First-principles data

beta-Mn₃Al₉Si, Mn 2p XPS peak, reference: ferromagnetic MnP, in space group 62 / r²SCAN / binding energy relative to the Fermi level 638.30 eV / BE shift -0.40 eV / initial-state shift -0.59 eV / final-state contribution to the CLS 0.19 eV